Calculated properties

bare (0001) face of ruthenium, reaction Ru(tmm)(CO)3 → Ru(tmm)(CO)2* + CO* (Ru(tmm)(CO)3 = tricarbonyl(trimethylenemethane)ruthenium) at a full inhibitor layer of diethyl sulfide (bound by Et2S → C2H5S* + C2H5*; 2.5 per nm²), 1.57 nm² cell by rev-vdW-DF2//r2SCAN+rVV10 (remark: not checked against measurements; the inhibitors move aside, over an unknown barrier; the top may be a constrained point on the way into the layer) => ETS relative to the separated reactants 0.74 eV, transition-state destabilization by the inhibitor (positive if raised), inhibited minus uninhibited surface at their respective best sites 4.07 eV
amorphous HfO2 with 6.7 OH per nm², reaction O-H* + Hf(NMe2)4 → O-Hf(NMe2)3* + HNMe2 (Hf(NMe2)4 = tetrakis(dimethylamido)hafnium) at a full inhibitor layer of butyl(dimethylamino)dimethylsilane (bound by SiMe2(nBu)(NMe2) + H* → SiC6H15* + C2H7N; 2.5 per nm²), less one molecule per cell,, 1.19 nm² cell by ωB97M-V//r2SCAN+rVV10 (remark: not checked against measurements; one patch of a glass that a learned potential made) => ETS relative to the separated reactants -0.76 eV, energy barrier with respect to the adsorbed state 0.09 eV, transition-state destabilization by the inhibitor (positive if raised), inhibited minus uninhibited surface at their respective best sites 1.37 eV, ΔE_rxn (separated reactants → adsorbed products) -1.71 eV, energy of the separated products relative to the separated reactants -1.34 eV